DFT results

Within r2SCAN meta-GGA, Al5MoTaTi (P4/mmm) is found to have a ΔHf of -0.29 eV/atom. Al3S2 (R32) was studied in DFT-LDA, where its ΔHf equals -0.20 eV/atom. GaCuS2 (P3m1) was studied in PET-OMAD-S (machine-learned potential), where its ΔHf equals -0.44 eV/atom. Within PET-MAD-S 1.6 (machine-learned potential), Hf2N4TaTi (I-4m2) is found to have a ΔHf of -1.71 eV/atom. Mo3N4Ta (P-6m2) was studied in DFT (PBE) (remark: doubtful: it includes the strain energy of another functional's geometry), where its ΔHf equals -0.59 eV/atom. Ca3Li (Pm-3m) was studied in DFT (PBE), where its ΔHf equals 0.06 eV/atom. CN2NbZr2 (I4mm) was studied in SevenNet-l3i5 (machine-learned potential), where its ΔHf equals -1.23 eV/atom. AuKTe (P63/mmc) was studied in r2SCAN meta-GGA, where its ΔHf equals -0.78 eV/atom.